First-principles data

| Formula | Symmetry | Case | Theory | Remark | Result |
|---|---|---|---|---|---|
| oxygen vacancy near the a-Al2O3/a-InGaZn4O7 interface | - | 2.1 Å into the amorphous Al2O3 from interface 2, total charge +2, reaction: H in the O vacancy + H on a nearby anion → the vacancy + H2 | HISS + transition-state theory with a kT/h prefactor | one path at one site in one model; the products have a lower arrangement; not checked against measurements | log10 of the zero-point-corrected reverse rate per second (at 125 °C) 8.9; log10 of the zero-point-corrected reverse rate per second (at 400 °C) 10.8 |
| gaseous HfCl3(NC4H8)⁻ | - | doublet, anion of: trichloro(pyrrolidino)hafnium | ωB97X-D3(BJ) | - | Hirshfeld spin population on the pyrrolidino ligand 0.07 |
| amorphous In-Ga oxide (In:Ga = 1:2) | - | Ga atom (neighbours O at 1.85, 1.86 and 1.89 Å; nearest metal Ga at 2.99 Å; 1.91 Å from the defect) with the most spin in its sphere at an O vacancy (charge +1; the missing O was bonded to 3 Ga; nearest metals Ga at 1.9 Å, Ga at 2.0 Å, Ga at 2.5 Å, In at 3.2 Å and Ga at 3.3 Å) | LAK on r2SCAN geometries | a learned potential made the glass; it may ionize in a larger cell; this form is never the stable one in HSE06 | net s spin on the atom (in its PAW sphere) 0.144 electrons; net p spin on the atom (in its PAW sphere) 0.107 electrons; net d spin on the atom (in its PAW sphere) 0.000 electrons |
| CH3C(CH3)CH3* ⟶ CH3C(CH2)CH3* + H* dissociation on the mixed Ru/Si-terminated (110) facet of RuSi (CsCl type) | - | - | harmonic transition-state theory on optB88-vdW//rev-vdW-DF2 | the same calculation in rev-vdW-DF2 missed its lab check on barriers | log10 of the forward rate constant in s⁻¹ (200 °C) 8.8; log10 of the forward rate constant in s⁻¹ (300 °C) 9.7; log10 of the forward rate constant in s⁻¹ (400 °C) 10.4; log10 of the backward rate constant in s⁻¹ (300 °C, per site at unit coverages) 9.5 |
| an isolated pair of neutral Mo and Sn atoms | - | lowest electronic state found, spin-unrestricted | scalar-relativistic r2SCAN | - | net number of unpaired spins (0.35 Å apart) 4; net number of unpaired spins (0.4 Å apart) 4; net number of unpaired spins (0.45 Å apart) 4; net number of unpaired spins (0.5 Å apart) 6; net number of unpaired spins (0.6 Å apart) 0.00; net number of unpaired spins (0.7 Å apart) 0.00 |
| MoOF4* dissociation to MoF4* + O* at the (110) surface of molybdenum | - | - | harmonic transition-state theory on optB88-vdW//rev-vdW-DF2 | the same calculation in rev-vdW-DF2 missed its lab check on barriers; the barrier may be too low, as DFT didn't follow the whole path; it probably has a faster way to split | log10 of the forward rate constant in s⁻¹ (200 °C) 11.5; log10 of the forward rate constant in s⁻¹ (300 °C) 11.7; log10 of the forward rate constant in s⁻¹ (400 °C) 11.8; log10 of the backward rate constant in s⁻¹ (300 °C, per site at unit coverages) 3.2; log10 of the reaction probability per collision from the gas (300 °C) 0.0 |
| Rh(acac)2 on Rh(111) with 23.5 preadsorbed B atoms per nm² | - | 1.57 nm² cell, acac: acetylacetonate | rev-vdW-DF2 | this method missed its lab check on clean surfaces; the surface itself rearranges; the layer rearranges into a higher form than its reference, and a lower one may exist; the layer has a lower arrangement that the search missed; the search may have missed a lower arrangement of the layer; it binds differently on the clean surface | change in adsorption energy from the clean surface (positive if weaker) -1.62 eV |
| wurtzite GaN | P63mc | Li on Ga's site next to O on N's site, in its lowest form at each charge | HSEsol | not checked against measurements | relaxation volume (charge 0) 1.5 Å³; slope of the formation energy with tensile biaxial strain in the (001) plane (charge 0) -72 meV/%; slope of the formation energy with tensile strain under uniaxial stress along [100] (charge 0, minimum over orientations) -25 meV/%; slope of the formation energy with tensile strain under uniaxial stress along [100] (charge 0, maximum over orientations) -22 meV/% |
| H-Si(110) surface with each top Si atom singly terminated | - | etch step (*Si)(*SiH)2SiF + H2O(g) → (*Si)(*SiH)SiF(OH) + *SiH2 (H2O breaking the Si-Si chain bond), supercell cross-section 1.25 nm² | HSE06-D3(BJ)//r2SCAN+rVV10 with a ωB97M-V cluster correction | r2SCAN+rVV10 missed its lab check on barriers | activation barrier (from the adsorbed state) 2.01 eV; transition-state energy (relative to the separated reactants) 1.80 eV; reverse barrier 1.88 eV |
| gas-phase oxidative addition of SiH2Cl2 to PtCl2(CO) to form Pt(SiH2Cl)Cl3(CO) | - | - | ωB97X-D3(BJ) | a species has a lower, rearranged form | Si-Cl distance (broken bond, in the product) 3.35 Å; Si-Cl Mayer bond order (broken bond, in the product) 0.07; Pt-Si distance (new bond in the product) 2.40 Å; Pt-Si Mayer bond order (new bond in the product) 0.61; Pt-Cl distance (new bond in the product) 2.29 Å; Pt-Cl Mayer bond order (new bond in the product) 0.80 |
| (001)Si/Si2N2O structure | - | N atom (bonded to 2 Si at 1.63 to 1.64 Å with an angle of 153°; 0.0 Å from the defect's centre; 4.5 Å into the amorphous Si2N2O from the interface) at an N dangling bond (backed by two Si) (charge -1; 4.5 Å into the amorphous Si2N2O from the interface) in a stack | HSE06 ΔSCF | atoms' shifts narrowly missed their lab check; one small model of the interface | core-level N 1s binding-energy shift (relative to the same atom without the defect) -3.31 eV |
| bare (100) face of TiN | - | reaction [C4H7O]* + Ru(EtCp)(dmpd) → dmpd* + [C4H7O]Ru(EtCp)* (Ru(EtCp)(dmpd) = (2,4-dimethylpentadienyl)(ethylcyclopentadienyl)ruthenium) at a full inhibitor layer of butanal (bound by butanal → C4H7O* + ½ H2; 5.6 per nm²), less one molecule per cell,, in-plane cell area 1.78 nm², pressure of the gas 10 Pa | transition-state theory on r2SCAN+rVV10 | not checked against measurements; a structure isn't fully relaxed; from a constrained structure, not a true saddle; with estimated vibrations | Arrhenius activation energy of the reaction from the adsorbed state (250 °C) 4.83 eV; log10 of the prefactor of the reaction from the adsorbed state in s⁻¹ (250 °C) 13.6; log10 of the rate constant of the reaction from the adsorbed state in s⁻¹ (250 °C) -33.0; log10 of the reaction probability per collision (250 °C) -45.3 |